Simulation summary

formula  space group  case  theory  remark  result  experiment
AgHS  Aem2, orthorhombic  +0.75% biaxial strain in the (100) plane  rVV10  without LO-TO splitting  highest optical phonon frequency at Γ 2400 cm^-1  -
Ta2TiGeSi5  C2  -  PET-OMat-S (machine-learned potential)  -  GH 114.4 GPa; polycrystalline Young's modulus (Hill) 277.8 GPa; ν (Hill average) 0.214; isotropic aggregate VP 6.369 km/s; aggregate shear-wave velocity VS 3.842 km/s; Debye temperature (elastic) 514.8 K  -
In2B2As3Sb  Cm  -  DFT (r2SCAN)  -  E_f 0.10 eV/atom  -
CuPdSr2  R3m, rhombohedral  -1% biaxial strain in the (11-20) plane  DFT-PBEsol  -  cell volume per atom 30.6 Å3/atom  -
Fe7NiN2  I4/mmm  -  DFT-PBEsol  -  bulk modulus B 178 GPa  -
MgPb2SnS4  P2/m  -  hybrid DFT (HSE06)  -  calculated electronic band gap 0.19 eV  -
Sc2TiGaO  P4/mmm  -  DFT-PBEsol  -  bulk modulus B 127 GPa  -
MgNaO4V  Cmcm, orthorhombic  -  DFT-PBEsol  -  static dielectric constant ε0 13.3  -
Hf2MnPd  Fm-3m  -  HISS  -  lowest ω_opt(Γ) (< 0 if imaginary) 147.3 cm^-1  -
Al2As3In2Sb  Cm, monoclinic  -  r2SCAN+SOC  doubtful: it includes the strain energy of another functional's geometry  E_f -0.43 eV/atom  -
AlCV2 MAX phase  -  -  DFT (r2SCAN)  -  a 2.885 Å; unit-cell parameter c 13.12 Å; density 4.948 g/cc; ⟨dNN⟩ 2.188 Å; shortest V–neighbor distance in the first coordination shell 2.010 Å; distance from V to its farthest first-shell neighbor 2.010 Å  a = 2.916, c = 13.13 Å, density 4.82 g/cm³ (211 MAX phase, theoretical density from lattice parameters)
ScPtNiCu  Pmmm  -  hybrid DFT (HSE06)  without LO-TO splitting  highest optical phonon frequency at Γ 260 cm^-1  -
In3Ni2Sn3Sr2  C2, monoclinic  -  AM05  doubtful: it includes the strain energy of another functional's geometry  E_f -0.40 eV/atom  -
LiSeTeY  R3m, rhombohedral  -  DFT-PBEsol  -  E_f -1.50 eV/atom  -
AgInZn  F-43m, cubic  -  PET-OMAD-S (machine-learned potential)  -  E_f 0.07 eV/atom  -
MgSO4  I-4  -  AFQMC  -  energy of cohesion 4.661 eV/atom  MgSO4 (phase not stated): cohesive energy 2708.1 kJ/mol (enthalpy of atomisation at 298 K)
SbSc4Te4  C2/m, monoclinic  -1% uniaxial strain along [001]  PET-MAD-S 1.6 (machine-learned potential)  -  cell volume per atom 28.0 Å3/atom  -
CuAu-ordered Ga0.5Al0.5N  P-4m2, tetragonal  +3.38% shear strain between [100] and [001]  optB88-vdW  -  energy relative to the unstrained structure 6.396 meV/atom; τ 5.423 GPa  -
Ra2YPO6  Fm-3m  -  HSE06+BSE  -  electron–hole binding energy of the lowest direct excitonic state 0.820 eV; index of refraction n at a wavelength of 589 nm accounting for electron-hole attraction 2.069  -
HfMgO6Sc2  R3, rhombohedral  -  hybrid DFT (HSE06)  -  calculated direct band gap 6.461 eV  -
GaSSi  R-3m, rhombohedral  -  optB88-vdW  -  calculated electronic band gap 0.72 eV  -
MgYAlPb2  P3m1  -  DFT (r2SCAN)  without LO-TO splitting  highest optical phonon frequency at Γ 239 cm^-1  -
CGe4Sn  I-4m2, tetragonal  +1.5% biaxial strain in the (001) plane  DFT (r2SCAN)  -  cell volume per atom 21.0 Å3/atom  -
AlGaN4Y2  C2/m, monoclinic  -  DFT (r2SCAN)  -  calculated direct band gap 2.127 eV  -